First-principles data

Within DD-RSH-CAM, ordered Mg0.5Hg0.25Zn0.25Te in P-4m2, tetragonal is found to have a calculated smallest direct gap of 2.132 eV.
AlGa3In2As6 in P3m1, trigonal was studied in r²SCAN, where its energy of formation equals -0.43 eV/atom.